Compound, Space group, Case, Theory, Result
NbW3Si8, Cmmm, -, DFT (LDA), theoretical band gap 0.00 eV
NiIrSi2, No. 25, "+2% biaxial strain in the (001) plane, other dimensions held", DFT (PBEsol), mean NN distance 2.378 Å; shortest Ni–X distance (X in the first shell) 2.315 Å; longest Ni–X distance (X = first-shell neighbor) 2.964 Å
SnZrS2Se2, No. 156, -1% uniaxial strain along [1-100], HSE06@PBE, theoretical band gap 1.18 eV
ordered GeSe0.5Te0.5, -, "two-dimensional crystal, +2% uniaxial strain in its plane, at right angles to a shortest lattice vector", DFT (LDA), theoretical band gap 0.61 eV